Within PBEsol on HSE06 geometries, the H$_\text{i}$–H$_\text{i}$ center in cubic BN (charge +1, spin 1/2, about C3v symmetry, nucleus: H with 1 B at 1.31 Å, part of the defect and with the most spin) (remark: this charge is never the stable one) is found to have an isotropic ¹H HFCC a$_{iso}$ of 760 MHz, a T(¹H) (A∥ = A$_{iso}$ + 2T) of 24.8 MHz and an atomic spin population (Voronoi partitioning) of 0.297 electrons.